First-principles data

In31TiN32 [Pm-3m] / r2SCANh / D_calc: 8.44 g/cm^3 / ΔE vs. competing phases: 195 meV per atom